Sn2Pb2SeS3 [#123] was studied in PET-MAD-S 1.6 (machine-learned potential) (remark: doubtful: the cell and its end members may not have kept one structure), where its energy of mixing from Pb4SeS3 and Sn4SeS3 in the Pm-3m structure equals 10.05 meV/atom.